Simulation summary

* LaAs2P3 (P21/m): HSE06 + SOC Seebeck coefficient at zero doping and T = 300 K -3 μV/K, Seebeck coefficient at zero doping and T = 900 K -4 μV/K
* film of Fm-3m Ca(110) on P3121 GeO2(10-10): r2SCAN+rVV10 (remark: this method failed a lab check: work of separation) work of interfacial separation 3.18 J/m²
* VAgBaS4 (P21/m), free carriers (electrons): HSE06 + SOC Seebeck coefficient (1e+18 cm⁻³ doping, 600 K) -712 μV/K, Seebeck coefficient (1e+19 cm⁻³ doping, 600 K) -514 μV/K, Seebeck coefficient (1e+20 cm⁻³ doping, 600 K) -320 μV/K, Seebeck coefficient (1e+21 cm⁻³ doping, 600 K) -147 μV/K
* ordered GaSe0.75S0.25 (P63mc), positive charge carriers (holes): r2SCAN + SOC Seebeck coefficient (1e+19 cm⁻³ doping, 300 K) 262 μV/K, Seebeck coefficient (1e+21 cm⁻³ doping, 300 K) 20 μV/K
* Fm-3m PbS(100)/I4mm Pb2ZrTiO6(110) [perovskite (100)] heterostructure: r2SCAN+rVV10 with HSE06 band edges Ec(PbS) - Ec(Pb2ZrTiO6) -0.97 eV
* AuLaBa2O6 (Fm-3m), positive charge carriers (holes): HSE06 + SOC peak relaxation-time-normalized power factor at 300 K 14 ×10¹⁰ W/(m K² s), peak relaxation-time-normalized power factor at 600 K 29 ×10¹⁰ W/(m K² s), peak relaxation-time-normalized power factor at 900 K 37 ×10¹⁰ W/(m K² s)
* Zn4Pt5Mn (P4/mmm): r2SCAN + SOC orbital moment μL of Mn for spins parallel to the c axis 0.031 Bohr magnetons, mL(Mn) with spins along the a direction 0.025 Bohr magnetons
* AuSb4Te7 (P-3m1): r2SCAN+rVV10 Vzz at the Au nucleus 2.39 ×10²¹ V/m², ηQ(Au) 0.00, Au quadrupolar coupling magnitude 31.6 MHz, frequency of the uppermost Au NQR line 15.8 MHz
* Co2Sn3 (R-3c): r2SCAN + SOC MAE per unit volume -0.67 MJ/m³, E_MAE -0.20 meV per magnetic atom
* ZnNi3Co (P21/m): r2SCAN + SOC Co orbital magnetic moment (spin quantization axis along [1 0 0.44]) 0.083 Bohr magnetons
* Mg2GeBi (R3m): r2SCAN+rVV10 visible light transmission (VLT) through a 10 nm film 35 %
* rocksalt CdO, S at the O position, in the growth regime where the defect forms most readily: r2SCAN with HSE06 band edges (remark: further charges may be stable) defect formation energy of the +2 charge state for EF at the valence band edge 1.09 eV, defect formation energy of the +1 charge state for EF at the valence band edge 1.19 eV, defect formation energy of the 0 charge state for EF at the valence band edge 1.11 eV
* CaNi2O10P2 (Fddd): r2SCAN+U volume 10.9 Å³ per atom
* SnCdAg2SeS3 (Cm), Sb at the Sn position: HSE06 transition level ε(1+/0) measured from the VBM 0.93 eV, transition level ε(1+/0) measured down from the CBM 0.20 eV
* ZrAuRbS3 (P21/m): r2SCAN+rVV10 Au quadrupolar coupling magnitude 312 MHz, frequency of the uppermost Au NQR line 157 MHz
* BaSeO4 (I41/a), at 300 K: r²SCAN lattice thermal conductivity 1.6 W/m·K, isotope-pure lattice thermal conductivity (LTC) 1.6 W/m·K, κph with boundary scattering for 100 nm grains 1.4 W/m·K, lattice component of thermal diffusivity 0.81 mm²/s, heat-capacity-weighted anharmonic linewidth (% of frequency) 3.4